First-principles data

1. bare C54-TiSi2(001), full inhibitor layer of acetic acid (bound by AcOH → C2H3O2* + H*), 1.57 nm² cell, 3.2 molecules per nm²: r2SCAN+rVV10 (remark: the slab has a lower form) mean d_C-Si at the adsorbate-surface interface 1.97 Å, mean d_O-Ti at the adsorbate-surface interface 2.03 Å, mean d_O-Si at the adsorbate-surface interface 1.77 Å, Bader charge of the largest adsorbed moiety of a molecule, averaged over the molecules -1.82 e, Δμ per cell vs. the uninhibited surface (positive for positive end outward) 0.09 e Å